First-principles data

Compound & Space group & Case & Theory & Result \\
\hline
intermetallic Fe$_2$CoPt & I-4m2 & - & PBEsol+DMFT & largest screened d-shell local moment in the paramagnetic phase 2.087 Bohr magnetons; largest instantaneous d-shell moment m$_{inst}$ 2.537 Bohr magnetons \\
γ-nickel(II) orthosilicate & - & Ag$_{\mathrm{Si}}$ center, 1 in 4 & PBEsol+DMFT & largest screened d-shell local moment in the paramagnetic phase 1.851 Bohr magnetons; largest instantaneous d-shell moment m$_{inst}$ 1.897 Bohr magnetons \\
intermetallic NbIr$_2$ & I4$_1$/amd & (001) surface plane, 12.0 Å film & PBEsol+DMFT & largest screened d-shell local moment in the paramagnetic phase 0.126 Bohr magnetons; largest instantaneous d-shell moment m$_{inst}$ 1.721 Bohr magnetons; effective mass enhancement 1.044 \\
strontium titanium ruthenium oxide (Sr$_2$TiRuO$_6$) & Fm-3m & K$_{\mathrm{Sr}}$ center, 1 in 8 & PBEsol+DMFT & largest screened d-shell local moment in the paramagnetic phase 1.681 Bohr magnetons; largest instantaneous d-shell moment m$_{inst}$ 2.115 Bohr magnetons \\
HfFe5B2 & Immm & - & PBEsol+DMFT & largest screened d-shell local moment in the paramagnetic phase 1.475 Bohr magnetons; largest instantaneous d-shell moment m$_{inst}$ 2.172 Bohr magnetons \\
hafnium cobalt boride (HfCo$_2$B$_2$) & I4/mmm & (100) surface plane, 5.1 Å film & PBEsol+DMFT & largest screened d-shell local moment in the paramagnetic phase 0.209 Bohr magnetons; largest instantaneous d-shell moment m$_{inst}$ 1.456 Bohr magnetons; effective mass enhancement 1.271 \\
intermetallic WPt$_2$Ni$_2$ & C2/m & - & PBEsol+DMFT & largest screened d-shell local moment in the paramagnetic phase 0.099 Bohr magnetons; largest instantaneous d-shell moment m$_{inst}$ 1.035 Bohr magnetons \\
titanium chromium aluminum carbide (TiCrAlC) & P-6m2 & - & PBEsol+DMFT & largest screened d-shell local moment in the paramagnetic phase 0.434 Bohr magnetons; largest instantaneous d-shell moment m$_{inst}$ 1.987 Bohr magnetons \\